formula  space group  theory  remark  formation energy referenced to the P4mm phases of CsKMg$_{2}$Sb$_{2}$ and CsKMg$_{2}$As$_{2}$ [meV per atom]
Cs2K2Mg4Sb3As  I4mm  DFT (LDA)  doubtful: it includes the strain energy of another functional's geometry  10.10